{"compound": "h-BN", "system": "Mg_B–C_B center, at the measured lattice, charge -1, spin 1/2, about C1 symmetry, nucleus: B with 3 N at 1.38 to 1.51 Å, 2.59 Å from the atom with the most spin", "method": "HSE06", "remark": "this charge is never the stable one; in a test radical the isotropic part was over 25% off the all-electron value", "smallest-magnitude principal value of the ¹¹B hyperfine tensor [MHz]": 0.18, "middle ¹¹B hyperfine tensor eigenvalue (ordered by magnitude) [MHz]": 1.68, "largest-magnitude principal value of the ¹¹B hyperfine tensor [MHz]": 6.83, "core polarisation term of the ¹¹B isotropic HFCC [MHz]": -3.33}